Crystal, Space group, Case, Theory, Result
SnCo₂La₅, Fmmm, "substitutional Mn impurity at the Co site (MnCo), 1 of 8 replaced", DFT (PBEsol), density of states within about 0.4 eV of the Fermi energy 1.050 states/eV per atom; spin polarisation near the Fermi level -3.70 %; net spin magnetisation per cell 1.921 μB; largest atomic spin magnetic moment 2.367 μB
Pb4SSe2Te, P4/mmm, "(110) surface, 9.2 Å film", HSE06 hybrid DFT, surface energy per unit area 0.16 J/m2